Simulation summary

Within HSE06, Au1 In1 Zr1 [F-43m] is found to have an energy of formation of -0.58 eV/atom.

Within SevenNet-l3i5 (machine-learned potential), Cu2 Ge1 Pr2 Sn1 [P-6m2] is found to have an energy of formation of -0.60 eV/atom.

Within r²SCAN, Pd1 Pt1 Ti1 [P6_3/mmc] is found to have an energy of formation of -0.83 eV/atom.

Ge1 N1 Zn3 [Pm-3m] was studied in PBEsol, where its energy of formation equals 0.36 eV/atom.

KRhS2 [P-3m1] was studied in rev-vdW-DF2, where its energy of formation equals -0.94 eV/atom.

Within PET-OMat-S (machine-learned potential), N1 Rh1 Ti2 [R-3m] is found to have an energy of formation of -1.22 eV/atom.

Within LDA, Ba2ZnCd3O6 [C2] (remark: doubtful: it includes the strain energy of another functional's geometry) is found to have an energy of formation of -1.84 eV/atom.

Within PBEsol, Al4P2AsSb [R3m] is found to have an energy of formation of -0.37 eV/atom.

Within PBEsol, ordered Mg0.5Cd0.5O [R-3m] is found to have an energy of formation of -1.87 eV/atom.

Experimentally, CaCO3 (R-3c) has a formation enthalpy of -1206.9 kJ/mol, or -2.5017 eV/atom (298 K). calcite (calcium carbonate) was studied in BLYP, where its energy of formation equals -2.38 eV/atom.

B2 Ga1 In1 P3 Sb1 [Cm] was studied in PBEsol, where its energy of formation equals 0.01 eV/atom.

CaPb3Te2Br4 [Pm] was studied in r²SCAN (remark: doubtful: it includes the strain energy of another functional's geometry), where its energy of formation equals -1.23 eV/atom.

Within PBEsol, CaMg2S3 [Immm] is found to have an energy of formation of -1.71 eV/atom.

Within PET-MAD-S 1.6 (machine-learned potential), As2 Mg1 [I4_122] is found to have an energy of formation of -0.41 eV/atom.

strontium digermanide [R-3m] was studied in SCAN, where its energy of formation equals -0.52 eV/atom.

Ta3Mo2WB6 [C2] was studied in rev-vdW-DF2 (remark: doubtful: it includes the strain energy of another functional's geometry), where its energy of formation equals -0.65 eV/atom.